Q: What does PET-OMat-S (machine-learned potential) give for Pt3Ni2CuAl6 (Cmmm)?
A: The average volume per atom is 13.7 A^3/atom.

Q: What does DFT (r2SCAN) give for YScCS (P63mc)?
A: The second-order elastic constant C33 is 259.2 GPa, the second-order elastic constant C44 is 81.47 GPa, the VRH Poisson's ratio is 0.220, the polycrystalline P-wave velocity is 7.352 km/s, the polycrystalline shear wave velocity is 4.406 km/s and the Debye temperature from elastic constants is 561.5 K.

Task: estimate the DFT (r2SCAN) result for CaHfN2O8 (P-3).
Answer: unit-cell edge length a 4.590 Å, lattice constant c 7.103 Å, ρ 4.799 g/cc and average distance from each atom to its closest neighbor 1.529 Å

Q: What does DFT (LDA) give for PbCdSe2 (Pmmn)?
A: The enthalpy of formation is -0.41 eV per atom.

Task: estimate the hybrid DFT (HSE06) result for SnPtS4 (C2/m) (remark: doubtful: it includes the strain energy of another functional's geometry).
Answer: enthalpy of formation -0.44 eV per atom

Task: estimate the mBEEF result for CsTaCl3 (P63/mmc) (remark: doubtful: the k-mesh, or the interpolation on it, may be too coarse).
Answer: N(E) within ~0.2 eV of E_F 0.342 states/eV per atom

Q: What does DFT (PBEsol) give for BaSrZr2O6 (Amm2) (biaxially strained by -1% in the (100) plane)?
A: The maximum first-shell bond length around barium is 3.001 Å and the out-of-plane strain ε_⊥ for the (100) orientation is 0.509 %.

Q: What does hybrid DFT (HSE06) give for BaMnOsO6 (P312) (parallel spins)?
A: The maximum local spin moment is 2.499 μB.

Q: What does r2SCAN+D3(BJ) give for C5H5Cl3Ti (P21/m)?
A: The orientationally averaged effective hole mass (harmonic average) is 3.804 m_e.

Task: estimate the vdW-DF-cx result for Cd2SnGeAs4 (Fmm2).
Answer: N(E) within ~0.4 eV of E_F 0.167 states/eV per atom

Q: What does OFR2 give for Ba2PtIrSb2 (P-6m2)?
A: The computed electronic band gap is 0.00 eV.

Task: estimate the DFT (PBEsol) result for W3Mo3Ni2 (P4mm) (applied [001]–[110] shear of +1.5%).
Answer: N(E) within ~0.2 eV of E_F 0.807 states/eV per atom, strain energy 1.545 meV per atom and shear stress τ 2.308 GPa